DFT results

With HSEsol, we obtain for Zr2Ni12Si7 (space group P-3) a theoretical E_gap of 0.00 eV.
With GGA-PBEsol, we obtain for tetragonal NiAuCu₂In₈ (space group I4/mmm, No. 139) (remark: doubtful) a N(E) within ~0.4 eV of EF of 0.383 states/eV per atom.
Calculations on rhombohedral Pb₄CdSe₂Te₃ (space group R3m, No. 160) with GGA-PBEsol yield a directionally averaged hole effective mass (harmonic mean) of 0.216 m₀.
With CHGNet 0.3.0 (machine-learned potential), we obtain for Sr4AgCu3 (space group Pmm2) (-1% uniaxial strain along [100]) a total energy per atom referenced to zero strain of 0.194 meV atom⁻¹ and a uniaxial stress (tension positive) of -0.206 GPa.
Calculations on TiVMo2N2 (space group Amm2) with r²SCAN yield a volume per atom of 11.8 Å³ per atom.
With optB88-vdW, we obtain for trigonal Hf₂ZrSn₂S₁₀ (space group P3̄m1, No. 164) a theoretical E_gap of 0.96 eV.
With SevenNet-l3i5+D3(BJ) (machine-learned potential), we obtain for monoclinic ordered Cd₂Sn₀.₅Si₀.₅O₄ (space group P2/m, No. 10) a softest optical mode frequency at q = 0 (negative if unstable) of -139.2 cm^-1.
With r2SCAN+D3(BJ), we obtain for CS2 (space group Cmce) a median energy of optical excitations of 4.368 eV.